Simulation summary

rVV10 run on Sn3CuO4 (P4mm) finished: density = 5.796 g/cm3, average distance from each atom to its closest neighbor = 2.156 Å, a-axis lattice constant = 3.884 Å, c lattice constant = 9.185 Å, average Cu-site bond length (4 nearest neighbors) = 1.975 Å
PBE0@PBE run on Al4P3As (Cm, monoclinic), +3.6% (001) biaxial strain, out-of-plane dimension fixed finished: calculated bandgap = 2.76 eV